Calculated properties

a near-interface O vacancy with N incorporated in an amorphous Al2O3/bixbyite In2O3(001) stack (depth in a-Al2O3 = 5.2 Å, relative to interface 1) was studied in r2SCAN (remark: one site in one model; the passivant doesn't stay bonded at the defect; includes a wider rearrangement of the stack; its depth differs with its charge; the same calculation in HSE06 missed its lab check), where its ε(+5/+4) − E_VBM of bixbyite In2O3 equals 0.68 eV.